Calculated properties

- GaN, vacancy–Sn complex (V(N)–Sn(Ga)), charge +1, spin 1/2, about C1 symmetry, nucleus: Ga with 3 N at 1.92 to 1.94 Å, 3.4 Å from the atom with the most spin: PBEsol on HSE06 geometries ⁶⁹Ga quadrupole coupling constant 49.4 MHz, local spin population from Voronoi analysis 0.112 electrons
- single bismuth adatom at an A-type step, with its square microfacet, on Ag(111): r2SCAN+rVV10 closest Ag contact distance at the base of the step 2.90 Å, Bader charge at the foot of the step 0.08 e, magnitude of the Hirshfeld-partitioned spin moment at the step foot 0.00 μ_B
- bond scission in Ta(CH₃)₂(NH)Cl₂* to give Ta(CH₃)(NH)Cl₂* and CH₃* on the N-terminated ε-TaN(101̄1) slab: harmonic transition-state theory on r2SCAN+rVV10//rev-vdW-DF2 (remark: the same calculation in rev-vdW-DF2 missed its lab check on barriers) 200 °C forward rate constant, log10(k/s⁻¹) 5.5, 300 °C forward rate constant, log10(k/s⁻¹) 6.9, 400 °C forward rate constant, log10(k/s⁻¹) 7.9
- amorphous In-Zn oxide (In:Zn = 1:5), O atom (bonded to 4 Zn; 3.36 Å from the defect) at an O vacancy (charge 0; the missing O was bonded to 4 Zn; nearest metals Zn at 1.7 Å, Zn at 1.8 Å, Zn at 1.9 Å, Zn at 2.1 Å and Zn at 3.2 Å): r2SCAN meta-GGA (remark: such values missed their lab check; a learned potential made the glass; it may ionize in a larger cell) ¹⁷O C_Q 2.96 MHz, asymmetry parameter of the nuclear quadrupole interaction 0.30